MoCl4 adsorbed on the Mo (111) facet; RPBE//rev-vdW-DF2 (remark: the same calculation in rev-vdW-DF2 missed its lab check on binding energies; some starts fell apart, so it may be short-lived); Gibbs adsorption energy within the harmonic approximation at 200 °C and 10 Pa: -2.37 eV; Gibbs adsorption energy within the harmonic approximation at 300 °C and 10 Pa: -2.09 eV; Gibbs adsorption energy within the harmonic approximation at 400 °C and 10 Pa: -1.80 eV
wurtzite AlN with Mg on 12.5% of the cation sites and Mo on 4.17% of the cation sites, stress-free, one quasi-random Al40Mg6Mo2N48 cell; LDA (remark: not checked against measurements); a-axis length: 3.141 Å; lattice constant c: 4.955 Å
Mo2N (space group I41/amd), Mn migration by the vacancy mechanism, on Mo's site, paired with a vacancy of Mo; RPBE on r2SCAN geometries; magnetic moment of Mn at the transition state: 2.42 μ_B
I⁺ fragment ion production via e⁻ + SiCl3I → SiCl3 + I⁺ + 2e⁻ in the gas phase; PBE0-D3(BJ)//ωB97X-D3(BJ) (remark: not checked against measurements); 0 K thermochemical limit for the reaction: 13.41 eV
4H-carborundum, B interstitial, 4H polytype, charge +3, atom: C with 1 B at 1.74 Å and 4 Si at 1.93 to 2.05 Å, 1.7 Å from the defect; PBEsol ΔSCF on r2SCAN geometries (remark: such values missed their lab check); C 1s XPS chemical shift vs. the equivalent site in the defect-free crystal: 2.12 eV; C 1s XPS chemical shift vs. the mean of all carbon sites in the defect-free crystal: 2.14 eV
bare β-Si3N4(0001), Si atom (in ClH2Si; bonded to 2 H and Cl, and to N of the surface) of reacted SiH2Cl2 (split into ClH2Si (on N and Si) and Cl (on Si)), coverage 0.67 per nm²; r2SCAN+rVV10 (remark: the surface is metastable, as it has a lower form; other products may be lower); shortest Si–H bond: 1.46 Å; longest Si–H bond length: 1.47 Å; internuclear distance of the silicon-chlorine bond: 2.17 Å; Si–N(surf) bond length: 1.71 Å; height above the topmost non-hydrogen atom of the adsorbate-free surface: 1.2 Å
the first transition state in the aqueous cleavage of the Si-N bond of Si(OPO(OH)2)(OH)2-NHSiH3 (a cluster model of nitride in phosphoric acid) by water, 3 further explicit waters, in pure water, associative path; at this point: Si-O forms; B3LYP-D4/C-PCM; Si–N distance to the leaving group: 1.870 Å; magnitude of the unstable-mode frequency: 108 cm-1; internuclear distance of the nascent Si–O bond: 2.288 Å; ∠(incoming group···central atom–leaving group): 174 °
rocksalt-structured MgO, (111) layer biaxially strained by -1%, R-3m space group, pseudocubic axes a, b, c sorted from shortest to longest; PBEsol (remark: the same calculation in PBEsol on the r2SCAN+rVV10 structure missed its lab check); aa component of the electronic dielectric tensor: 3.15; electronic dielectric constant ε_∞ along b: 3.15; ε^∞_cc: 3.15